Calculated properties

Task: estimate the HSE06+D3 result for orthorhombic ZnGeN2 (Pna21).
Answer: calculated smallest direct band-gap energy E_g,dir 3.44 eV, crystal density 6.21 g/cm3 and energy relative to competing phases -225 meV atom⁻¹
Experiment gives it a band gap of 3.2 eV.

Q: What does r2SCAN+rVV10 give for BiInF8 (P6222)?
A: The electron effective mass is 0.85 m_0.

Q: What does PBEsol give for ⅔ Sb + ⅓ H on Si(111) at +1.4% strain (remark: counted from the hydrogen-terminated face)?
A: The additional surface stress is -1.21 N/m.

Task: estimate the PBE spin-spin tensor result for NV (charge state −1, side C ×2) in zinc-blende SiC under an applied strain of (+2, +0.6, 0)%.
Answer: spin-Hamiltonian parameter D 1418 MHz and E (ZFS) 606 MHz

Task: estimate the r2SCAN result for interstitial He in Ti3Nb2Sn3 (P63/mcm).
Answer: binding energy of an extra helium atom to the host lattice -1.45 eV, lattice volume expansion due to a single helium interstitial 6.9 Å^3 and ΔM_tot of the cell on adding one He atom 3.54 μ_B

Task: estimate the r2SCAN+rVV10 result for PbV2O7 (R-3).
Answer: magnetic moment per atom 0.0 μ_B/atom

Task: estimate the PBE result for Au Σ5(310) with Ca.
Answer: grain boundary energy -0.250 J m-2, ideal work of adhesion 1.81 J m-2, weakest-bound solute segregation energy -1.15 eV and grain-boundary expansion e_GB 1.20 Å

Q: What does r2SCAN+U give for CaCeUO₆ (P3m1)?
A: The magnetic moment per atom is 0.0 μ_B/atom.